Zr₂HF in P4̄m2 by DFT-LDA (remark: doubtful: it includes the strain energy of another functional's geometry) => enthalpy of mixing ΔH_mix from the P42/mmc end members ZrH and ZrF -49.37 meV atom⁻¹
Zr₄H₃F in I4̄2m by DFT-LDA (remark: doubtful: it includes the strain energy of another functional's geometry) => enthalpy of mixing ΔH_mix from the P42/mmc end members ZrH and ZrF -15.17 meV atom⁻¹